Simulation summary

isolated Rh adatom at an Al-alloyed A-type step edge on Rh(111) (Al in alternate edge sites)
functional: transition-state theory on PBEsol
remark: the same calculation in r2SCAN+rVV10 missed its lab check on barriers; the added element's arrangement is assumed
intralayer hop rate per path on the terrace, 25 °C: 5.7e+09 s⁻¹
intralayer hop rate per path on the terrace, 100 °C: 1.9e+10 s⁻¹
intralayer hop rate per path on the terrace, 250 °C: 7.1e+10 s⁻¹

HF adsorbed on OH-terminated amorphous SiO<sub>2</sub> (4.1 OH nm⁻²), coverage 0.69 per nm², intact
functional: RPA@PBEsol//r2SCAN+rVV10
remark: not checked against measurements; one small patch, and a learned potential made the glass; the surface is metastable, as it has a lower form
ΔE<sub>ads</sub> (negative means binding): -0.55 eV

pair of neutral S and Kr atoms in vacuum, lowest electronic state found, head-on collision, by centre-of-mass energy
functional: scalar-relativistic LDA
remark: not checked against measurements
closest-approach distance at 1 eV: 1.954 Å
closest-approach distance at 3 eV: 1.773 Å
closest-approach distance at 10 eV: 1.543 Å
closest-approach distance at 30 eV: 1.309 Å
closest-approach distance at 100 eV: 1.032 Å
closest-approach distance at 300 eV: 0.761 Å

polar Pca2₁ phase of HfO<sub>2</sub> with 6.25 cat.% Ce, (111) film at -1% biaxial strain, one quasi-random Hf30Ce2O64 cell, uniform polarization reversal with the polar and spacer layers swapping roles
functional: r2SCAN+rVV10
remark: another path to the same state is lower
transition-state volume per cation: 34.59 Å³
calculated E<sub>gap</sub> (at the transition state): 2.55 eV

Ru (10-10) surface, no adsorbates, etch step HCl(g) → Cl (on 2 Ru) + H (on 3 Ru) (HCl breaking its H-Cl bond), 0.92 nm² cell
functional: rev-vdW-DF2//r2SCAN+rVV10
remark: not checked against measurements; its electronic state is in doubt; r2SCAN+rVV10's magnetism here may be an artefact
reaction energy from the separated reactants to the product: -2.20 eV

low-density a-InGaZnO<sub>4</sub> model with ρ = 4.75 g·cm⁻³, O atom (bonded to 1 In and 2 Ga at 1.81 to 2.05 Å), defect-free, quenched sample 1
functional: r2SCAN with semicore states
remark: such values missed their lab check; a learned potential made the glass
¹⁷O quadrupolar coupling constant C_Q: 4.40 MHz

bare W(110) versus amorphous Si3N4 with 4.3 NH2 and 4.3 NH per nm², initial uptake of HfI4 after the inhibitor (dimethylamino)trimethylsilane (100 Pa; a layer with a one-molecule gap in each cell wherever it stays), precursor at 10 Pa
functional: transition-state theory on rev-vdW-DF2//r2SCAN+rVV10 (no better than guessing on published processes)
remark: this method missed its lab check on sticking probabilities; first steps on ideal surfaces, not a film's selectivity; one patch of a glass that a learned potential made; the slab has a lower form; this approach missed its lab check on selectivity; uptake on Si3N4 may be too high; uptake on W(110) may be too high
log10 of the ratio of the uptake rate on W(110) to that on Si<sub>3</sub>N<sub>4</sub> at 150 °C: 0.0
log10 of the ratio of the uptake rate on W(110) to that on Si<sub>3</sub>N<sub>4</sub> at 250 °C: 0.0
log10 of the ratio of the uptake rate on W(110) to that on Si<sub>3</sub>N<sub>4</sub> at 350 °C: 0.0

the reaction MoOCl4* + SiCl3* → MoOCl3* + SiCl4* on Si-terminated tetragonal MoSi2(112)
functional: r2SCAN+rVV10//rev-vdW-DF2
remark: the same calculation in rev-vdW-DF2 missed its lab check; the surface itself rearranges; a lower path, on which other bonds change too, may exist; a much lower path may exist; further bonds break past the saddle
E<sub>act</sub> vs. separately adsorbed reactants: 2.35 eV